DFT results

AgSCN [C2/c], electrons by HSE06 with spin–orbit coupling -> thermopower at 300 K for a doping level of 1e+18 cm⁻³ -518 μV/K, thermopower at 300 K for a doping level of 1e+19 cm⁻³ -322 μV/K, thermopower at 300 K for a doping level of 1e+20 cm⁻³ -145 μV/K, thermopower at 300 K for a doping level of 1e+21 cm⁻³ -51 μV/K
defect chalcopyrite ZnGa2Se4 [I-4], at 300 K by DFT-r2SCAN -> κ_lat 8.8 W/m-K, lattice thermal conductivity κl in the absence of isotopic disorder 9.1 W/m-K, lattice thermal conductivity at a crystallite size of 100 nm 4.2 W/m-K, lattice heat diffusivity 5.4 mm²/s, CV per unit volume 1.62 MJ/(m³ K), anharmonic linewidth/frequency (heat-capacity-weighted, %) 0.69
LiBrO4·3H2O [P63mc] by r²SCAN+rVV10 and r²SCAN -> frequency of the strongest IR mode 3676 cm^-1, infrared intensity IIR of the strongest IR-active phonon 3499 km/mol, combined IR intensity of all vibrational modes 8627 km/mol, highest polar LO phonon frequency 3714 cm^-1
orthorhombic Ge4TeSe3 [Pmn21] by r²SCAN+rVV10 -> polar double-well depth (upper bound) 14.5 meV per atom, total-energy difference E(nonpolar reference) − E(polar) 14.5 meV per atom
tetragonal SnF4 [I4/mmm], at T = 300 K by r²SCAN+rVV10 -> median velocity of phonons carrying heat along the best-conducting direction 3.8 km s⁻¹, median τ of heat-carrying phonons along the κ_max direction 2.3 ps
orthorhombic YScO3 [Ibca] by DFT-r2SCAN (remark: without LO-TO splitting) -> highest Γ-point phonon frequency 639 cm^-1
monoclinic AgSnVO5 [C2/c] by r²SCAN with spin–orbit coupling (remark: The undoped crystal's own electrons and holes change the coefficient by 10 μV/K or more up to 10¹⁸ per cm³ at 900 K, and the second set's often at heavier doping and lower temperature too. Those values hang on the gap, and on giving electrons and holes the same relaxation time. r2SCAN usually makes a gap too narrow. HSE06 gives these bands a gap of 2.76 eV; The holes are so heavy that they may hop rather than move in bands, which the calculation assumes) -> intrinsic electron or hole concentration at 900 K 3.6e+16 per cm³
orthorhombic Rb2BiWO4(PO4) [Ibca] by DFT-HSE06 -> optical dielectric constant 2.92, optical refractive index 1.71, linear birefringence 0.058, sub-bandgap reflectance 0.068, αe 21.3 Å³ per formula unit
W2Se3S [P-6m2], electrons by HSE06 with spin–orbit coupling -> (S²σ/τ)_max at T = 300 K 4.2 ×10¹⁰ W/(m K² s), (S²σ/τ)_max at T = 600 K 8.2 ×10¹⁰ W/(m K² s), (S²σ/τ)_max at T = 900 K 12 ×10¹⁰ W/(m K² s)
monoclinic ScGa2AlO6 [C2/c], at T = 300 K by DFT-r2SCAN -> median free path of the heat carriers 96 nm, thermal-conductivity-weighted median phonon group velocity 4.0 km s⁻¹, τ_median of heat-conducting phonons 21 ps
alpha-GeTe [R3m] by r²SCAN+rVV10 and r²SCAN -> frequency of the strongest IR mode 98 cm^-1, infrared intensity IIR of the strongest IR-active phonon 1307 km/mol, combined IR intensity of all vibrational modes 1498 km/mol, highest polar LO phonon frequency 169 cm^-1
YbMgGa4 [P-6m2] by PBEsol with spin–orbit coupling -> ωp 3.1 eV, root-mean-square Fermi velocity 0.44 ×10⁶ m/s, DOS at EF summed over both spin channels 0.34 per eV per atom, electron-phonon coupling strength 0.17, λtr 0.18, energy below which phonons contribute 50% of the transport coupling constant λtr 13 meV